{"formula": "gaseous TeI3⁻", "case": "anion of: tellurium triiodide", "xc": "ωB97M-V//ωB97X-D3(BJ)", "ground-state 2S + 1 value": 1}
{"formula": "amorphous organosilicate dielectric (SiCOH) containing one -CH3 group per silicon atom (simulated as Si22C22O33H66)", "case": "reaction Si-O + H2 → Si-H + H-O of one molecule with one Si-O bond, one bond chosen for a low TS, 1.64 Å long, coordination 2 O + 2 C at the attacked Si and 2 Si at the leaving O, angle at that O 137°", "xc": "PBE0-D3(BJ) on r²SCAN+rVV10 geometries", "remark": "not checked against measurements; the glass is a bond-switching model", "ΔE(free molecule + empty glass → pre-reaction complex) [eV]": -0.02}
{"formula": "Mg and Mo co-doped wurtzite AlN (6.25% and 2.08% of cation sites, respectively)", "case": "σ = 0, single SQS configuration, Al44Mg3MoN48", "xc": "r²SCAN+rVV10", "mean Z* of N normal to the c axis [e]": -2.53, "mean transverse (Born) effective charge Z*T of N for displacement and polarization along c [e]": -2.71}
{"formula": "thermal ALD of Mo on Mo(110) from Mo(PhMe)2, then O2, then NH3", "case": "doses: 10 Pa for 2 s then 100 Pa for 10 s then 100 Pa for 10 s, with 5 s purges", "xc": "a mean-field microkinetic model on optB88-vdW//rev-vdW-DF2 (worse than guessing on published processes)", "remark": "this model missed its lab check; depends on steps whose barriers are unknown; the model has no sink for the precursor's carbon, so any that stays limits growth; saturation is unsure, as dense layers rebuild the surface; no growth of Mo, with solid MoO2 favoured; that may be false, as this functional puts deposition too far uphill; the lack of growth may be false, as a ligand can't leave in the model", "net Mo deposition per ALD cycle at 100 °C [atoms/nm²]": 0.00, "net Mo deposition per ALD cycle at 200 °C [atoms/nm²]": 0.00, "net Mo deposition per ALD cycle at 300 °C [atoms/nm²]": 0.00}
{"formula": "HfO2:(Nb,N) in the polar Pca2₁ phase, 12.5% cation-site Nb and 6.25% anion-site N", "case": "no applied stress, one quasirandom Hf28Nb4O60N4 supercell, single-domain homogeneous reversal, Pbcm-mediated, O crossing from one side of the cation planes to the other", "xc": "PBEsol", "remark": "not checked against measurements", "barrier height for polarization switching [meV per formula unit]": 151.5, "ΔE between final and initial polarization states, E_final − E_initial, with dopants kept on their original sites [meV per formula unit]": 11.2, "Ps = ΔP/2 along the c axis [μC/cm²]": 67.0}
{"formula": "amorphous In-Ga-Zn-O (In:Ga:Zn = 1:4:1)", "case": "13 non-hydroxyl O atoms (those within 4 Å of the defect) at interstitial H (charge -1; as a hydroxyl; nearest metals Ga at 2.4 Å, In at 2.4 Å, Ga at 2.6 Å, Ga at 2.7 Å and Ga at 3.3 Å)", "xc": "r2SCAN", "remark": "not checked against measurements; a learned potential made the glass; metals trap two of the electrons, and in HSE06 such forms are almost never as stable as charge +1; includes a lasting rearrangement of the glass; without the cell's charged background, about 0.2 eV higher per unit of positive charge", "mean initial-state chemical shift in O 1s binding energy with respect to the same sites in the defect-free host [eV]": -0.05}
{"formula": "interstitial C at the coincidence interface of NiAl(110) with Si-terminated 3C-SiC(111)", "case": "solute at the most stable interstitial site, one per 1.16 nm², 10:14 coincidence cell, 10.9° rotation, SiC strained by 1.4% and -0.6%", "xc": "r2SCAN", "remark": "not checked against measurements; an idealized interface, with no sites tried inside the SiC", "E_segr vs interstitial solute in bulk NiAl (<0 = bound) [eV]": -2.25}
{"formula": "bulk Co", "sg": "P63/mmc", "case": "etch reaction Co(s) + 4 CO(g) → Co(CO)4(g)", "xc": "rev-vdW-DF2//r²SCAN+rVV10", "remark": "only r2SCAN+rVV10 has a lab check's verdict", "overall ΔE per removed atom [eV]": -2.30}
{"formula": "bare InP(110) surface", "case": "O atom (bonded to H and C; donating an H bond to O) of intact adsorbed acetylacetone (enol), coverage = 0.68/nm2", "xc": "r²SCAN on r²SCAN+rVV10 geometries", "ground-state q_Bader(O) [e]": -1.24}
{"formula": "gas-phase reaction SiMe3(OMe) + HF → SiMe2F(OMe) + CH4", "xc": "ωB97M-V//PBE0-D3(BJ)", "remark": "not checked against measurements; the barrier from the reactants' complex may be much higher", "ΔH‡ (298 K), one step, relative to separated reactants [kJ mol⁻¹]": 123.8, "activation Gibbs energy ΔG‡ at 298 K and 1 bar for a single step, with separated reactants as the zero of energy [kJ mol⁻¹]": 169, "activation Gibbs energy ΔG‡ at 500 K and 1 bar for a single step, with separated reactants as the zero of energy [kJ mol⁻¹]": 200, "activation Gibbs energy ΔG‡ at 700 K and 1 bar for a single step, with separated reactants as the zero of energy [kJ mol⁻¹]": 231}
{"formula": "zirconium monosilicide", "sg": "Cmcm, No. 63", "case": "vacancy on the silicon sublattice (VSi)", "xc": "r²SCAN + transition-state theory with r²SCAN vibrations", "remark": "this method missed its lab check on diffusion in compounds; a lower path may exist", "log₁₀ of the defect's own diffusivity parallel to b (cm²/s, not multiplied by defect concentration) at 300 °C": -44.0}
{"formula": "ruthenium monoaluminide", "sg": "Pm-3m, No. 221", "case": "F at a vacancy trap on the Ru sublattice, F adjacent to 2 Al and 2 Ru", "xc": "PBEsol on rescaled r²SCAN geometries", "remark": "not checked against measurements", "Eb of interstitial F to the vacancy (no ZPE, Eb > 0 for attraction) [eV]": 3.13, "F–vacancy binding energy (relative to interstitial F, positive for attraction, with r2SCAN ZPE correction) [eV]": 3.15}